Simulation summary

When Rb2WO3(TeO3) [P213] is calculated with r2SCAN, harmonic, the lowest zone-center optical phonon frequency from r2SCAN (imaginary modes shown as negative) is 54 1/cm, the r2SCAN maximum zone-center phonon frequency without the nonanalytic correction is 922 1/cm, the lowest cell-doubling phonon frequency (r2SCAN, negative if imaginary) is 42 1/cm, the r2SCAN imaginary soft-mode frequency (most negative value, 0 if none) is 0 1/cm, the highest phonon frequency calculated with r2SCAN is 925 1/cm and the mode-averaged phonon frequency ω_avg from the r2SCAN meta-GGA is 302 1/cm. We ran Boltzmann equation in r2SCAN on C1 F2 Y2 [P63mc] (temperature: 300) and found that its directionally averaged lattice thermal conductivity κL at 300 K from the r2SCAN phonon BTE is 5.64 W m-1 K-1, its mean fractional phonon linewidth ⟨Γ/ω⟩ at T = 300 K from r²SCAN is 2.2 % and its r2SCAN BTE coherent share of κ_lat at 300 K is 13.67 %. When Ca1 Cu1 I2 O1 [P-3m1] is calculated with BSE on r2SCAN, the O K-edge XLD is 15.99 Mb and the BSE depth of the lowest-energy O K-edge XAS peak below the CBM is 4.0 eV. We ran r²SCAN on the (0001) surface of ScTiB4 [P6/mmm] and found that its specific surface energy is 3.47 J/m2.